Task: estimate the r2SCAN meta-GGA result for the vacancy–Sr complex (V_O–Sr_Hf) in HfZrO4 [#7] (polar orthorhombic phase, Hf and Zr in alternate (001) planes, charge 0, on the O site with 2 Hf at 2.04 to 2.13 Å and 1 Zr at 2.17 Å, atom: Sr with 7 O at 2.32 to 2.81 Å, part of the defect).
Answer: QTAIM atomic charge of Sr in the ground state 1.59 e